Computed values

clean m-HfO₂(001), Si atom (in C6H16NSi; bonded to 2 H and N, and to O of the surface) of reacted SiH3(NiPr2) (split into C6H16NSi (on Hf and O) and H (on Hf)), adsorbed at an areal density of 0.95/nm² by r²SCAN on r²SCAN+rVV10 geometries (remark: the surface is metastable, as it has a lower form; other products may be lower) → ground-state q_Bader(Si) 2.91 e, Bader atomic charge q(Si) in the core-hole final state, hole charge counted 2.51 e, core-hole-induced increase in the adsorbate's Bader electron count (overestimates CT) 0.29
gaseous SiMe2(OH)2, name: dihydroxydimethylsilane by G0W0@ωB97X-D3(BJ)//ωB97X-D3(BJ) → IE of occupied level 7, numbered from the top with degenerate levels merged 14.1 eV, IE of occupied level 8, numbered from the top with degenerate levels merged 14.5 eV, IE of occupied level 9, numbered from the top with degenerate levels merged 14.6 eV, IE of occupied level 10, numbered from the top with degenerate levels merged 14.7 eV, IE of occupied level 11, numbered from the top with degenerate levels merged 17.7 eV, IE of occupied level 12, numbered from the top with degenerate levels merged 18.6 eV
HfO₂:Sc (Pca2₁, 12.5% cation-site substitution, 3.12% of O sites vacant for charge balance), polar-phase (001) in-plane lattice, ε_∥ = 0%, this phase in its lowest-energy epitaxial orientation, single quasirandom Hf₂₈Sc₄O₆₂ supercell by r²SCAN+rVV10 → CN_eff(Sc) 6.1, mean Sc bond length 2.126 angstrom, CN_eff(Hf) 6.6, mean Hf bond length 2.125 angstrom, CN_eff(O) 3.4, mean O bond length 2.125 angstrom
rock salt Al0.67Sc0.33N with C on 2.08% of the anion sites and O on 2.08% of the anion sites, no applied stress, one SQS realization with cell contents Al₃₂Sc₁₆CN₄₆O by DFT-PBEsol (remark: not checked against measurements) → a 4.215 angstrom
aqueous cleavage of the Si-O bond of Si(OH)3-OSO2OH (a cluster model of SiO2 in sulfuric acid) by H3PO4 with H3O⁺, 1 M pre-complexed etchant, +3 explicit H2O, associative route, alternative to the lowest route found by ωB97M-V/SMD//B3LYP-D4 (remark: this method missed its lab check) → effective activation Gibbs energy at 25 °C (maximum rise above the lowest preceding minimum, reactants included) 43.4 kJ mol⁻¹
initially bare Au(111), after adsorbing 6.9 O per nm², reaction H2O(g) → O(surface) + H2(g), 0.87 nm² cell by RPBE//r²SCAN+rVV10 (remark: r2SCAN+rVV10 missed its lab check; a rebuilt layer, which a real surface needn't reach) → average reaction energy from zero to this coverage 2.61 eV
hexagonal MoC (molybdenum monocarbide) (P6̄m2), Mn substitutional on Mo, Δμ_i ≤ 0 and vacancy E_f ≥ 0 as the only bounds on the rich limits, no limits from other compounds by RPBE on r²SCAN geometries (remark: not checked against measurements) → defect formation energy of dissolved Mn, Mo-rich chemical potentials, bulk Mn reference 0.98 eV, defect formation energy of dissolved Mn, C-rich chemical potentials, bulk Mn reference 0.61 eV
polar Pca2₁ phase of HfO₂ with 6.25 cat.% Ba and 12.5 cat.% Ta, unstressed, one Hf₂₆Ta₄Ba₂O₆₄ special quasi-random structure, single-domain, long axis labelled 1, positive 3 along the polarization relative to the fluorite parent phase by r²SCAN+rVV10 (remark: not checked against measurements) → piezoelectric coefficient d33 -1.6 pm/V, piezoelectric coefficient d31 -4.6 pm/V, piezoelectric coefficient d32 -3.4 pm/V, piezoelectric coefficient d15 -4.1 pm/V, piezoelectric coefficient d24 5.6 pm/V, substrate-clamped piezoelectric response d33,f along c -4.07 pm/V
an extra Ba atom in porous organosilicate glass (SiCOH) with two methyl groups to three Si, charge +2, mean over cells by DFT-r2SCAN (remark: the glass is a bond-switching model) → Bader charge of barium (Ba) at the beginning of the diffusion hop 1.72 e, M_tot (initial state of migration) 0.0 μ_B, nearest-neighbour distance of Ba in the initial state of migration 2.74 angstrom, strain energy of the glass in the initial state of migration 1.41 eV
bare RuAl(110), ordered monolayer of the amine C18H39N (R-NH2 → RNH2*, R = octadecyl), 3.99 molecules per nm², 1 per cell by r²SCAN+rVV10 on rev-vdW-DF2 geometries (remark: not checked against measurements; r2SCAN+rVV10's magnetism here may be an artefact) → reaction energy per molecule relative to the uncoated surface and gas-phase molecules (negative = favorable) -2.63 eV, substrate work function before coating 4.81 eV
Si(100)-2×1 with the dangling bond of every dimer atom saturated by one Cl, etch step (*Si)2(*SiCl)SiCl + ClF(g) → (*Si)2SiClF + *SiCl2 (ClF breaking the Si-Si dimer bond), computational cell spanning 1.18 nm² in the surface plane by RPBE//r²SCAN+rVV10 (remark: not checked against measurements) → adsorption energy of the pre-reaction complex (negative if exothermic) 0.11 eV, reaction energy at the most favourable site found (product relative to separated reactants) -2.51 eV
clean (111) surface of iridium, loss peak (mostly the antisymmetric deformation of CH3 bonded to C) in the infrared difference spectrum (after less before, reacting groups only, field normal to the surface, 20 cm-1 line width) of the step Et* + H* → C2H6 (earlier: C2H6 dissociates at a bond to H), cell covering 1.0 square nanometres by r²SCAN+rVV10 (remark: such values missed their lab check in r2SCAN+rVV10; the product may have lower forms) → harm. freq. 1435 cm-1
trigonal W₂C (ditungsten carbide) (P3̄1m), Crᵢ migration by RPBE on r²SCAN geometries → Cr magnetic moment at the saddle point 0 μ_B
bare (101̄0) surface of GaN, ordered monolayer of the phosphonic acid C2H7O3P (R-PO(OH)2 → RPO3H* + H*, R = ethyl, H* on a surface anion), coverage 3.04 molecules nm⁻², 1 per surface cell by rev-vdW-DF2 (remark: this kind of calculation missed its lab check; such changes were mostly too negative; protons moved, so the layer isn't quite the equation's product) → ΔWF upon coating (vacuum-level offset, band bending not included) 0.32 eV
threefold-coordinated Si atom with one dangling bond and three C neighbours, near the interface between SiO₂ and 4H-SiC(11̄00), 0.2 Å into the 4H-SiC from interface 1, total charge 0, reaction: Si• + H2O → Si-OH + H by r²SCAN + transition-state theory with a kT/h prefactor (remark: one path at one site in one model; the products have a lower arrangement; not checked against measurements) → log10(k_reverse [s⁻¹]) at 125 °C, incl. ZPE 5.1, log10(k_reverse [s⁻¹]) at 400 °C, incl. ZPE 8.5
amorphous InGaZnO4 with 6.9 OH per nm², band of the O-H stretch of hydrogen-bonded OH bonded to two Zn (one mode per cell) at the reacting site after the step O-SiH3* + H2O → O-SiH2(OH)* + H2 (earlier: SiH3(NiPr2) binds at O-H and loses NiPr2 as HNiPr2), 1.2 nm² cell by rev-vdW-DF2 (remark: one small patch, and a learned potential made the glass; the product may have lower forms) → mean length of the bonds involved in the stretch 0.983 angstrom
amorphous Ta₂O₅ surface bearing 4.7 OH per square nanometer, etch step *Ta + *OH + HF(g) → *Ta-F + H2O(g) (HF turning OH into H2O), initial-state d(Ta–O) = 1.90, 1.90, 1.90, 2.04, 2.09, 2.10 Å, 1.27 nm² surface cell by HSE06-D3(BJ)//r²SCAN+rVV10 (remark: one patch of a glass that a learned potential made; the surface is metastable, as it has a lower form) → calculated thin-slab energy gap before the reaction step, taking surface states into account 4.80 eV, highest occupied level of the slab relative to the vacuum level before reaction -7.42 eV, pre-reaction lowest unoccupied energy level of the slab with respect to vacuum -2.62 eV, calculated post-step slab gap (thin slab, incl. surface states, free of gaseous products) 4.76 eV, position of the slab's highest occupied electronic level after the step and loss of any gaseous product (vacuum level set to zero) -7.75 eV, lowest unoccupied energy level of the slab relative to vacuum after the reaction step and removal of any gaseous product -2.99 eV
P21/c HfO₂ with 12.5% Y on the cation sublattice, 3.12% compensating vacancies on the O sublattice and sequential dopant filling of adjacent (010) cation planes (indexed in the polar cell), σ = 0, Hf₂₈Y₄O₆₂ supercell by DFT-PBEsol → min(a_pc, b_pc, c_pc) 5.150 angstrom, intermediate pseudocubic lattice constant 5.198 angstrom, largest pseudocubic lattice parameter 5.285 angstrom
4H-SiC (P63mc), Fe on Si's site, on the hexagonal site of Si, net spin 4 μB at charge 0 and 5 μB at charge -1 by HSE06 + one-dimensional multiphonon theory (remark: from an extrapolated curve; other routes probably dominate; such values missed their lab check badly, and real capture can be far faster) → hole capture cross-section σ_p at 300 K via direct multiphonon emission, defect charge q = -1 before capture 2e-15 cm², hole capture cross-section σ_p at 150 K via direct multiphonon emission, defect charge q = -1 before capture 3.2e-15 cm², hole capture cross-section σ_p at 450 K via direct multiphonon emission, defect charge q = -1 before capture 2e-15 cm², direct multiphonon rate coefficient for hole capture at T = 300 K into the defect with initial charge q = -1 1.8e-08 cm³/s, thermal activation energy of σ_p near 300 K, hole capture by the defect in charge state -1 -0.01 eV
a-In–Ga–Zn–O with cation ratio In:Ga:Zn = 5:1:6, O atom (bonded to 2 In and 1 Zn; 2.99 Å from the defect) at an O vacancy with one H 2.7 Å away (charge -1; as H on metal; the missing O was bonded to 2 In and 2 Zn; the metals nearest to the vacant site are In at 1.7 Å, Zn at 1.9 Å, In at 2.0 Å, Zn at 2.7 Å and Ga at 3.6 Å) by DFT-r2SCAN (remark: such values missed their lab check; a learned potential made the glass; it may ionize in a larger cell; metals trap two of the electrons, and in HSE06 such forms are almost never as stable as charge +1) → ¹⁷O QCC (C_Q) 4.18 MHz, η (EFG) 0.68
amorphous Ga-Zn mixed oxide with a molar Ga-to-Zn ratio of 5:1, O atom (bonded to 2 Ga and 1 Zn; 2.62 Å from the defect) at interstitial H (charge +1; as a hydroxyl; nearest metals Ga at 2.3 Å, Ga at 2.4 Å, Ga at 2.6 Å, Zn at 2.6 Å and Ga at 3.1 Å) by LAK on r²SCAN geometries (remark: such values missed their lab check; a learned potential made the glass) → ¹⁷O QCC (C_Q) 4.79 MHz
O₃ precursor or reactant on an unpassivated monoclinic ZrO₂(001) surface, 0.93 intact molecules per nm² by r²SCAN+rVV10 (remark: the surface is metastable, as it has a lower form; at best metastable, as a reacted form is lower in r2SCAN+rVV10; a bond of the surface opens) → adsorbate net charge from Bader analysis -0.75 e, shift in the local vacuum level above the surface upon adsorption 0.23 eV
missing oxygen atom in amorphous In-Ga-Zn oxide with In, Ga and Zn in the atomic ratio 10:1:1 by r²SCAN + transition-state theory (remark: a learned potential made the glass; not checked against measurements) → sample-to-sample spread (σ) of the diffusion activation energy E_a, q = +2, over 100–400 °C 0.15 eV
a-In–Ga–Zn–O with cation ratio In:Ga:Zn = 1:4:1, O atom (bonded to 3 Ga; 2.80 Å from the defect) at an O vacancy holding one H (charge -1; as H on metal; the missing O was bonded to 1 In, 2 Ga and 1 Zn; nearest metals Ga at 1.7 Å, Zn at 2.1 Å, In at 2.3 Å, Ga at 2.6 Å and Ga at 3.4 Å) by DFT-r2SCAN (remark: such values missed their lab check; a learned potential made the glass; metals trap two of the electrons, and in HSE06 such forms are almost never as stable as charge +1; includes a lasting rearrangement of the glass) → ¹⁷O QCC (C_Q) 6.21 MHz, η (EFG) 0.12
hexagonal TaSi₂ (tantalum disilicide) (P6₂22), Sᵢ migration, S on the Si site with that atom kicked out in the ground state, along the fastest diffusion direction, [001], at 1 bar S₂, assuming a dilute solution and no compound formation by r²SCAN + harmonic transition-state theory (remark: not checked against measurements; one saddle of the network is mostly a move of host atoms, with an assumed prefactor; reaching this path from the most stable site may cost more) → log10 P (permeability in atoms/m/s, T = 100 °C) -56.0, log10 P (permeability in atoms/m/s, T = 400 °C) -23.5, log10 P (permeability in atoms/m/s, T = 800 °C) -8.4
clean (0001) surface of cobalt, surface Co atom (bonded to 9 Co, and to Cl of the adsorbate; 0.1 Å above the adsorbate-free surface's top heavy atom; one of 3 alike) beside adsorbed atomic Cl, adsorbed at an areal density of 1.19/nm² by r²SCAN ΔSCF on r²SCAN+rVV10 geometries (remark: its calibration, in a metal, may not carry over; about the mean of a spin-split line) → Co 2p3/2 BE (vs. E_F, one-point calibration to experiment) 778.25 eV
interfacial Zn in the Mo(110)/Si₃N₄(0001) coincidence interface (beta polymorph of Si₃N₄), one solute atom per 1.05 nm², with Si₃N₄ strained 3.6% and 1.5% to fit a 15:2 surface-cell match at 19.5° rotation by DFT-r2SCAN (remark: not checked against measurements; an idealized interface, with no sites tried inside the Si3N4) → E_seg at the most favorable segregation site, relative to a substitutional site in bulk Mo (negative if bound) -0.77 eV
gaseous PMe2(OiPr), name: isopropoxydimethylphosphine by ωB97X-D3(BJ) → center-to-ligand P-C separation 1.829 angstrom, r(P-O) 1.654 angstrom, C-P-C bond angle 99 degrees, smallest C–P–O bond angle 98 degrees, widest angle at phosphorus between P–C and P–O bonds 100 degrees
amorphous In-Zn mixed oxide with a molar In-to-Zn ratio of 5:1, O atom (bonded to 4 In; 2.95 Å from the defect) at an O vacancy holding one H (charge +1; as H on metal; the missing O was bonded to 3 In; nearest metals In at 2.0 Å, In at 2.3 Å, In at 2.3 Å, Zn at 3.0 Å and In at 3.4 Å) by HSE06 on r²SCAN geometries (remark: such values missed their lab check; a learned potential made the glass) → ¹⁷O QCC (C_Q) -2.48 MHz
(0001)-oriented α-quartz (SiO₂) with surface fluorine at an areal density of 9.7 atoms/nm², etch step (*O)SiF3 + *Si-F → *O-*Si + SiF4(g) (SiF4 leaving, with a neighbour's F; once the site has reacted with 1 HF), computational cell spanning 1.44 nm² in the surface plane by r²SCAN+rVV10 (remark: this method missed its lab check on barriers) → E_a 3.00 eV, reverse barrier from the adsorbed products 0.63 eV
N_O near the a-Al₂O₃/a-InGa₃Zn₂O₈ interface, z = 1.1 Å into a-InGa₃Zn₂O₈ (z = 0 at interface 1), bonding neighbors: 2 Ga, 1 In by DFT-r2SCAN (remark: one site in one model; includes a wider rearrangement of the stack; not converged with the cell's size; the same calculation in HSE06 missed its lab check) → effective U for charge state +2 0.40 eV, effective U for charge state +1 -0.19 eV, effective U for charge state 0 -0.58 eV
ZnTe (F-43m) with Li on 1.56% of the Zn sites (2.8×10²⁰ cm⁻³), periodic array of neutral dopants, at the undoped r2SCAN+rVV10 lattice, no spin-orbit coupling by LAK on r²SCAN geometries (remark: not checked against measurements) → undoped-host L-valley offset E_L − E_c 0.255 eV, L-valley energy shift with respect to the CB edge due to doping -0.003 eV